ordered Mg0.5Zn0.5GeO3 (C2/c) was studied in DFT (r2SCAN), where its C11 equals 204 GPa, its C12 equals 67.6 GPa, its C13 equals 66.6 GPa, its C22 equals 176 GPa, its C23 equals 93.1 GPa and its C33 equals 255 GPa. HfZnAl (P-6m2) was studied in DFT (r2SCAN), where its shortest Zn–Al bond length equals 2.49 Å and its shortest Hf–Zn bond length equals 2.94 Å. Within hybrid DFT (HSE06), Li2Ni(CO3)2 (P2_1/c) is found to have a calculated smallest direct gap of 5.97 eV. Within DFT (r2SCAN), Mg3Sb (Pm-3m) is found to have an unscreened plasma frequency of 6.71 eV, a root-mean-square Fermi velocity of 10.5 ×10⁵ m/s and a ρ·λ of 11.9 ×10⁻¹⁶ Ω m². lepidocrocite (FeO2H) (Cmcm) was studied in r2SCAN+U, where its electron effective mass m* equals 3.30 m_e. Zr3Cu2 (P4/mmm) was studied in DFT (r2SCAN), where its Js equals 0.16 T and its DOS spin polarization at EF equals 12 %. Within DFT (r2SCAN), Ba2Ag3In4Ge (P-4m2) is found to have an interband ε2 at 3 eV of 9.8 and an interband ε2 at 5 eV of 5.2. Within r2SCAN+rVV10, CaY3Bi4 (P2/c) is found to have a N(EF) of 0.31 per eV per atom. Within hybrid DFT (HSE06), BaCo(CO3)2 (P-1) is found to have a calculated smallest direct gap of 4.85 eV. Within DFT (r2SCAN), YSc2Ag (P4mm) is found to have a free-carrier plasma energy without interband screening of 3.06 eV, a minimum principal-axis bare plasma energy ħω_p,min of 1.96 eV, a lowest plasmon energy ħω_pl of 11.90 eV, a plasmonic FOM (−Re ε/Im ε) at 633 nm of 0.24, a fraction of incident sunlight absorbed by an opaque specimen of 45 % and a visible transmittance T_vis at a film thickness of 10 nm of 35 %. Sr3NiAu (C2/m) was studied in DFT (r2SCAN), where its principal component of the electric field gradient at the nickel site equals -2.72 ×10²¹ V/m², its Ni quadrupolar asymmetry parameter ηQ equals 0.25, its modulus of the nickel nuclear quadrupole coupling e²Qq/h equals 10.7 MHz and its frequency of the uppermost Ni NQR line equals 5.39 MHz. Within r2SCAN+U+rVV10 shifted to the HSE06 gap, K2PbMnI6 (R-3) is found to have a static index of refraction (electronic only) of 2.13, an optical dielectric constant of 4.54, an index of refraction at 589 nm of 2.27, a long-wavelength birefringence of 0.028, a birefringence value (Δn) at λ = 589 nm of 0.030 and a V-number of 10. Within DFT (r2SCAN), Sr8MgIn2 (Immm) is found to have a modulus of the indium nuclear quadrupole coupling e²Qq/h of 126 MHz and a frequency of the uppermost In NQR line of 20.8 MHz. Within r2SCAN+rVV10 shifted to the HSE06 gap, Sr4GeI4 (C2/m) is found to have a calculated absorption onset energy minus bandgap of 0.11 eV, a direct-transition absorption onset at α = 10 × 10⁴ cm⁻¹ of 1.97 eV, a 589 nm absorption coefficient due to k-conserving transitions of 14 per μm and an ideal solar cell efficiency η (thickness L = 0.5 μm, direct absorption) of 26.2 %. LaCoC2 (Cc) was studied in DFT (r2SCAN), where its G equals 75.2 GPa, its Young's modulus E equals 195 GPa, its negative ratio of transverse to axial strain equals 0.29, its crystal density equals 6.82 g/cc, its bulk modulus B equals 157 GPa and its universal anisotropic index equals 0.37. ordered Ba0.5Sr0.5Ga2 (P6/mmm) was studied in DFT (r2SCAN), where its ρλ figure of merit along the worst transport axis equals 65.7 ×10⁻¹⁶ Ω m². YMn2PN (Cmcm) was studied in DFT (r2SCAN), where its principal component of the electric field gradient at the yttrium site equals 5.73 ×10²¹ V/m², its Y quadrupolar asymmetry parameter ηQ equals 0.01, its principal component of the electric field gradient at the manganese site equals -4.33 ×10²¹ V/m², its Mn quadrupolar asymmetry parameter ηQ equals 0.01, its modulus of the manganese nuclear quadrupole coupling e²Qq/h equals 34.5 MHz and its frequency of the uppermost Mn NQR line equals 10.4 MHz. Within DFT (r2SCAN), Sc5Ga4 (C2/m) is found to have a per-atom electron population of the occupied Sc(3d) states of 1.8, a band center ε_3d − EF of occupied Sc states of -1.28 eV, a per-atom electron population of the occupied Ga(4s) states of 1.2, a band center ε_4s − EF of occupied Ga states of -6.36 eV, a per-atom electron population of the occupied Ga(4p) states of 2.7 and a band center ε_4p − EF of occupied Ga states of -2.05 eV. Ba2YZn6 (P6/mmm) was studied in DFT (r2SCAN), where its Ba 5d partial density of states at the Fermi level per eV per Ba atom equals 1.21, its Y 4d partial density of states at the Fermi level per eV per Y atom equals 1.68 and its Zn 3d partial density of states at the Fermi level per eV per Zn atom equals 0.008. La8NiIn3 (P6_3mc) was studied in DFT (r2SCAN), where its per-atom electron population of the occupied In(5s) states equals 1.2, its band center ε_5s − EF of occupied In states equals -5.41 eV, its per-atom electron population of the occupied In(5p) states equals 2.2 and its band center ε_5p − EF of occupied In states equals -1.40 eV. Within r2SCAN+U, Ruddlesden-Popper Sr3Mn2O7 is found to have a G of 96.1 GPa, a Young's modulus E of 238 GPa, a negative ratio of transverse to axial strain of 0.24, a crystal density of 5.56 g/cc, a bulk modulus B of 152 GPa and a universal anisotropic index of 0.07. Within r2SCAN+U, W3O6(P2O7) (P2_1/m) is found to have a charge-current spin polarization Pj of 55 %. TlCu2O2 (Imma) was studied in r2SCAN+U, where its shortest Cu–O bond length equals 1.84 Å and its shortest Tl–O bond length equals 2.42 Å. Within r2SCAN+rVV10, Ca2SbAs2 (P4/mbm) is found to have a ρλ figure of merit along the worst transport axis of 46.4 ×10⁻¹⁶ Ω m². Within DFT (r2SCAN), Pr2PtO4 (Cmce) is found to have a shortest Pt–O bond length of 2.07 Å and a shortest Pr–O bond length of 2.33 Å. Zn2GaCr3Se8 (R-3m) was studied in DFT (r2SCAN), where its C11 equals 131 GPa, its C12 equals 51.0 GPa, its C13 equals 44.8 GPa, its C33 equals 142 GPa, its C44 equals 32.9 GPa and its C14 equals 9.5 GPa. Within r2SCAN+rVV10, CsBrCl (I4/mmm) is found to have an in-plane (ab) hole effective mass of 13 m_e and a mh* along c of 0.50 m_e. NbRhIrGa (I-4m2) was studied in DFT (r2SCAN), where its shortest Nb–Ir bond length equals 2.73 Å, its shortest Nb–Rh bond length equals 2.73 Å and its shortest Rh–Ga bond length equals 2.73 Å. A-site-ordered perovskite NdCu3Ru4O12 was studied in DFT (r2SCAN), where its Cu local moment (4f moments not included) equals -0.42 μB, its Ru local moment (4f moments not included) equals 0.83 μB and its O local moment (4f moments not included) equals 0.07 μB. Within r2SCAN+rVV10, Tl2HfI4Cl2 (C2/m) is found to have a mean atomic volume of 34.6 Å³/atom. Within r2SCAN shifted to the HSE06 gap, GeIrS (P2_1/c) is found to have a RI at 589 nm (3° from the c axis) of 4.21, a refractive index (589 nm, nearly ⊥ bc plane) of 4.43 and an index of refraction for b-polarized light (589 nm) of 4.65. C3H5N5 (P21/c) was studied in r2SCAN+rVV10, where its electron density-of-states effective mass equals 7.1 m_e, its conduction-band effective DOS at room temperature equals 4.8e+20 per cm³, its splitting between the lowest and second-lowest conduction bands equals 0.00 eV, its effective mass (holes) equals 6.5 m_e, its hole density-of-states effective mass equals 6.9 m_e and its effective density of states at the valence band edge at room temperature equals 4.5e+20 per cm³.